{"formula": "SrAuGa2Sn", "sg": "Imm2, No. 44", "case": "(1 0 0)-oriented surface, slab thickness = 8.7 Å", "xc": "PBEsol", "theoretical E_gap [eV]": 0.0}
{"formula": "Pt3B2", "sg": "R-3c", "xc": "HSE06", "theoretical E_gap [eV]": 0.0}